## amorphous InGaZnO4 with a low mass density of 5.24 g cm⁻³, O atom (neighbours Ga at 1.89 Å (which has 4 O), In at 2.03 Å (4 O), Zn at 2.09 Å (4 O); 2.01 Å from the defect) at an O vacancy (charge 0; the missing O was bonded to 1 In, 2 Ga and 1 Zn; nearest metals Zn at 1.7 Å, Ga at 1.8 Å, Ga at 1.9 Å, In at 2.5 Å and Zn at 3.7 Å), 1 eV broadening applied, energy calibrant: measured ZnO peak
r2SCAN with a full core hole results
remark: not checked against measurements; a learned potential made the glass
maximum cross-section σ_max of the 1st of 3 O K-edge absorption peaks: 0.79 Mb
O K-edge XANES peak height (absolute cross section, 2nd of 3 peaks): 0.80 Mb
peak absorption cross section σ_peak at the oxygen K edge (3rd peak out of 3): 0.62 Mb